α2-Ti$_3$Ga by DFT-LDA (remark: doubtful: it includes the strain energy of another functional's geometry) → heat of formation -0.4 eV per atom
MoSiN$_2$ in P3m1 by RPA@r²SCAN → heat of formation -0.6 eV per atom
ordered In$_{0.4}$Al$_{0.4}$Ga$_{0.2}$Sb$_{0.8}$As$_{0.2}$ in Imm2 by DFT (r2SCAN) → heat of formation -0.3 eV per atom
Ba$_2$LaSbO$_6$ in Fm$\bar{3}$m by r²SCAN+D3(BJ) → heat of formation -2.9 eV per atom
t-zirconia by DFT (r2SCAN) → mean high-frequency relative permittivity 5.074, mean long-wavelength refractive index 2.252, refractive index difference n$_e$ − n$_o$ -0.132 [measured: electronic permittivity 4.9 (tetragonal, orientation average); ZrO2 (phase not stated): size of the birefringence 0.07; ZrO2 (tetragonal, P42/nmc): refractive index 2.05 (film, visible region, approximate)]
Fe$_4$Al$_3$ in I4/mmm, +4.5% [001] uniaxial strain, lateral dimensions fixed by PBEsol+DMFT → long-time d-shell moment in the paramagnet (maximum over sites) 1.619 Bohr magnetons, largest instantaneous d-shell moment m$_{inst}$ 2.250 Bohr magnetons, m*/m$_{band}$ 3.930
PdSnS$_2$ in R$\bar{3}$m by DFT (r2SCAN) → volume 19 A^3/atom
ZrAuCu in I4mm by DFT (r2SCAN) → mean ρ$_0$ × λ over crystal directions 33.40 10⁻¹⁶ Ω m², basal-plane ρλ 26.67 10⁻¹⁶ Ω m², product of resistivity and electron mean free path along the c direction 67.43 10⁻¹⁶ Ω m², Voigt-Reuss-Hill Poisson ratio ν$_{VRH}$ 0.387
wurtzite aluminum nitride in P6$_3$mc, uniaxial strain ε = +1% along [0001] by DFT (PBEsol) → calculated VBM–CBM gap 4.1 eV [measured: unstrained AlN (2H, P63mc): band gap 6.2 eV (direct)]
VGa in Cmcm by CHGNet 0.3.0 (machine-learned potential) (remark: without LO-TO splitting) → highest optical phonon frequency at Γ 231 cm⁻¹
SrThCl$_6$ in R$\bar{3}$ by r²SCAN0 → calculated VBM–CBM gap 7.8 eV
hexagonal InFeO$_3$ in P6$_3$/mmc, at a pressure of 3 GPa by DFT (PBEsol) (remark: not the ground state) → density of electronic states g(E) within roughly 0.2 eV on either side of the Fermi level 0.673 states/eV per atom, spin polarization near the Fermi level -82.23 %, maximum local spin moment 2.276 Bohr magnetons
PdSe$_2$Br$_6$ in P$\bar{1}$ by rVV10 → volume 31 A^3/atom
Cd5HgSSe5 in R3 by DFT (PBEsol) → wavenumber of the lowest-lying optical phonon at the Brillouin zone centre (negative if imaginary) 29.30 cm⁻¹
CdPtSn in F$\bar{4}$3m by DFT (PBEsol) → density of electronic states g(E) within roughly 0.2 eV on either side of the Fermi level 0.399 states/eV per atom, mean Fermi speed 10.53 10⁵ m/s, Hill shear modulus 25.79 GPa, Young's modulus (Voigt–Reuss–Hill average) 71.71 GPa, elastic stiffness coefficient c$_{11}$ 140.1 GPa, elastic stiffness coefficient c$_{12}$ 93.07 GPa
Ga$_7$P$_5$As$_2$ in R3m, same cell size and shape as Al$_7$P$_5$As$_2$ by DFT (PBEsol) → calculated lowest direct bandgap 1.020 eV